Calculated properties

Compound, Case, Method, Remark, Shortest O-In bond distance [Å], d_max(O–In) [Å], Surface–adsorbate O–Hf bond length [Å]
"hydroxylated bixbyite In2O3(111), with 3.4 bridging OH per nm²", "surface O atom (bonded to 2 In, and to Hf of the adsorbate; 0.3 Å below the adsorbate-free surface's top heavy atom) beside the adsorbed product of the step O-H* + HfCl4 → O-HfCl3* + HCl, coverage 0.56 per nm²", r²SCAN+rVV10, the product may have lower forms, 2.22, 2.32, 1.93